When C on O's site in β-Ga2O3 (C2/m) (on the O site with 3 Ga neighbours at a mean 1.91 Å, net spin 1 μB at charge +3 and 0 μB at charge +2, in a metastable form at charge +2) is calculated with r2SCAN + one-dimensional multiphonon theory with HSE06 coupling (remark: it has rearranged away from the named sites; one charge is never the lowest (negative U); a lower electronic state was found; the host also self-traps holes; the repulsion is overstated; such values missed their lab check badly, and real capture can be far faster), the direct multiphonon capture cross-section at 300 K (hole capture at charge +2) is 1.9e-22 cm².